DFT results

LiInMo2O8 (C2/c, monoclinic)
functional: r2SCAN shifted to the HSE06 gap
refractive index at 589 nm (along b): 2.26
refractive index at 589 nm (at 16° from a): 2.31
refractive index at 589 nm (at 14° from c): 2.35

C14H16N2O8Zn (P-1, triclinic)
functional: r2SCAN+rVV10 shifted to the HSE06 gap
refractive index at 589 nm (at 24° from b): 1.54
refractive index at 589 nm (at 37° from a): 1.87
refractive index at 589 nm (at 23° from c): 2.44

Ni2Ge3O8 (C2/m, monoclinic)
functional: r2SCAN+U shifted to the HSE06 gap
refractive index at 589 nm (at 32° from a): 1.93
refractive index at 589 nm (at 24° from c): 1.94
refractive index at 589 nm (along b): 1.96

Ba2NF (P-3m1)
functional: r2SCAN shifted to the HSE06 gap
refractive index at 589 nm (across c): 2.54
refractive index at 589 nm (along c): 2.42